Task: estimate the hybrid DFT (HSE06) result for WMo2STe4Se [Cm] (remark: doubtful: it includes the strain energy of another functional's geometry).
Answer: energy of mixing from WMo2SSe5 and WMo2STe5 in the Cm structure 4.975 meV/atom